Computed values

Formula, Symmetry, System, Theory, Remark, Result
cubic Sc2O3, Ia-3, "Al on Sc's site next to a vacancy of O, in its lowest form at each charge", DD-r²SCAN, not checked against measurements, "V_rel (q = 0) -7.7 Å3; lowest (most negative or least positive) strain derivative of the formation energy among defect orientations, (001) biaxial tension, q = 0 84 meV/%; maximum dE_f/dε over defect orientations for biaxial tensile strain in the (001) plane, charge state 0 122 meV/%; strain sensitivity of the defect formation energy under [110] uniaxial tensile stress, signed minimum over orientations (q = 0) 28 meV/%; strain sensitivity of the defect formation energy under [110] uniaxial tensile stress, signed maximum over orientations (q = 0) 62 meV/%"
zinc blende GaP, #216, "Cd_Ga–Vac_Ga complex, lowest-energy configuration for each charge state", HSE06, the pair may not be bound; not checked against measurements, "relaxation volume in charge state -3 with the Fermi level at the valence band maximum -4.0 Å3; relaxation volume in charge state -3 with the Fermi level at the conduction band minimum 5.7 Å3; minimum dE_f/dε over defect orientations for biaxial tensile strain in the (001) plane, q = -3, EF at the VBM -3 meV/%; (dE_f/dε_∥)_max over orientations, (001) biaxial strain, tension positive, q = -3, EF = E_VBM 81 meV/%; lowest slope of formation energy vs. tensile strain among defect orientations, uniaxial stress along [110], charge -3, Fermi level at the valence band maximum -12 meV/%; formation energy change per unit tensile strain under [110] uniaxial stress, highest value over orientations, q = -3, EF at the valence band maximum 91 meV/%"
monoclinic HfO2, P21/c, "Ti on Hf's site next to interstitial Li, in its lowest form at each charge", DD-r²SCAN, not checked against measurements, V_rel (q = 0) 0.1 Å3
hafnon (HfSiO₄), -, "P_Si–Y_Hf complex, lowest-energy configuration for each charge state", DD-r²SCAN, not checked against measurements, "V_rel (q = 0) 6.6 Å3; rate of change of formation energy with (001) in-plane biaxial tensile strain at charge 0 -192 meV/%; strain derivative of the defect formation energy under uniaxial tension along [100], charge state 0 -91 meV/%"
wurtzite GaN, -, "S_N–Vac_Ga complex, lowest-energy configuration for each charge state", DD-r²SCAN, not checked against measurements, "V_rel (q = 0) 9.2 Å3; rate of change of formation energy with (001) in-plane biaxial tensile strain at charge 0 -172 meV/%; strain sensitivity of the defect formation energy under [100] uniaxial tensile stress, signed minimum over orientations (q = 0) -73 meV/%; strain sensitivity of the defect formation energy under [100] uniaxial tensile stress, signed maximum over orientations (q = 0) -29 meV/%"
alpha-Al₂O₃, -, "Zn_Al–Vac_Al complex, lowest-energy configuration for each charge state", DD-r²SCAN, not checked against measurements, relaxation volume in charge state -2 with the Fermi level at the valence band maximum 9.9 Å3; relaxation volume in charge state -2 with the Fermi level at the conduction band minimum -6.2 Å3
diamond cubic Si, Fd-3m, "Te on Si's site next to a vacancy of Si, in its lowest form at each charge", r2SCAN, the spin is unsure, "V_rel (q = 0) -2.9 Å3; rate of change of formation energy with (001) in-plane biaxial tensile strain at charge 0 22 meV/%; strain sensitivity of the defect formation energy under [110] uniaxial tensile stress, signed minimum over orientations (q = 0) -9 meV/%; strain sensitivity of the defect formation energy under [110] uniaxial tensile stress, signed maximum over orientations (q = 0) 30 meV/%"
α-quartz SiO2, P3221, "P on Si's site next to Sn on Si's site, in its lowest form at each charge", r2SCAN, not checked against measurements, V_rel (q = 0) 16.7 Å3